Computed values

| crystal | case | functional | remark | result |
|---|---|---|---|---|
| polar orthorhombic (Pca21) Hf0.5Zr0.5O2 with Ca on 9.38% of the cation sites and compensating vacancies on 4.69% of the O sites | stress-free, one quasi-random Zr15Hf14Ca3O61 cell, single domain, axis 1 the long one and 3 along the polarization as counted from fluorite | GGA-PBEsol | not checked against measurements; a more distorted form of the stress-free polar phase is lower | piezoelectric constant d33,f of a clamped film (along c) -1.84 pm/V |
| polar orthorhombic (Pca21) Hf0.5Zr0.5O2 with Ti on 6.25% of the cation sites | (111) film at +1% biaxial strain, one quasi-random Hf15Zr15Ti2O64 cell, single domain, axis 1 the long one and 3 along the polarization as counted from fluorite | GGA-PBEsol | not checked against measurements | piezoelectric constant d33,f of a clamped film (along its normal) -1.66 pm/V |
| polar Pca2₁ phase of ZrO2 with 6.25 cat.% La and 6.25 cat.% Nb | (001) film at +2% biaxial strain, one quasi-random Zr28La2Nb2O64 cell, single domain, axis 1 the long one and 3 along the polarization as counted from fluorite | r²SCAN+rVV10 | not checked against measurements | piezoelectric constant d33,f of a clamped film (along its normal) -8.43 pm/V |
| polar orthorhombic (Pca21) ZrO2 | (001) film at -3% biaxial strain, single domain, axis 1 the long one and 3 along the polarization as counted from fluorite | r²SCAN+rVV10 | not checked against measurements; functionals disagree widely | piezoelectric constant d33,f of a clamped film (along its normal) -1.43 pm/V |